Calculated properties

Pb2Sn2SeSTe2 (P2/m) by PET-OMat-S (machine-learned potential) (remark: doubtful: the cell and its end members may not have kept one structure) -> energy relative to the composition-weighted average of PbSnSeTe and PbSnSTe in their P2/m forms 5.370 meV/atom